With PET-MAD-S 1.6 (machine-learned potential), we obtain for Ru2RhPt (P4mm) a C44 of 153.5 GPa, a Poisson's ratio (Voigt–Reuss–Hill average) of 0.270, a longitudinal acoustic velocity (polycrystalline average) of 5.475 km/s, a transverse wave speed cT in a polycrystalline solid of 3.072 km/s and a Debye temperature ΘD from the average sound velocity of 422.4 K.